formula	system	functional	remark	C_Q (e²qQ/h) of ⁶⁷Zn [MHz]	quadrupolar asymmetry parameter ηQ
a-InGaZnO4 model prepared by cooling at 3 K/ps	Zn atom (with a share of the trapped electrons; neighbours O at 1.96, 2.21 and 2.31 Å; nearest metal Zn at 2.53 Å; 1.57 Å from the defect) at an O vacancy holding one H (charge -1; as H on metal; the missing O was bonded to 2 Ga and 2 Zn; nearest metals Zn at 1.3 Å, Zn at 1.6 Å, Ga at 2.3 Å, In at 2.8 Å and Ga at 3.2 Å)	HSE06 on r²SCAN geometries	such values missed their lab check; a learned potential made the glass; it may ionize in a larger cell; metals trap two of the electrons, and in HSE06 such forms are almost never as stable as charge +1	-30.8	0.19